Computed values

We ran CHGNet 0.3.0 (machine-learned potential) on B2 ZnAu ((001) in-plane biaxial strain of -0.8%) and found that its E<sub>strained</sub> − E<sub>unstrained</sub> is -0.018 meV per atom and its average in-plane stress (tensile positive) is -0.012 GPa.